Computed values

With DD-PBE0 on HSE06 geometries, we obtain for a N-for-O substitution complexed with a Si-for-Zr substitution in monoclinic zirconia [P2₁/c] (charge 0, spin 1/2, on the O site with 4 Zr at a mean 2.21 Å, about C1 symmetry, nucleus: Zr with 6 O at 2.00 to 2.27 Å and 1 N at 2.86 Å, 2.86 Å from the atom with the most spin) (remark: this charge is never the stable one; the isotropic part is numerically unsure by about 3 MHz; the isotropic part lacks core polarization) an isotropic ⁹¹Zr hyperfine coupling a of -0.48 MHz.